DFT results

r²SCAN+U run on MnV₃O₅ [P1̄] finished: atomic volume = 10.8 Å³/atom